{"compound": "VS (vanadium monosulfide)", "space_group": "P6_3/mmc", "system": "interstitial gallium atom", "method": "DFT (r2SCAN)", "remark": "with the framework broken", "binding energy for single-Ga insertion [eV]": -5.92}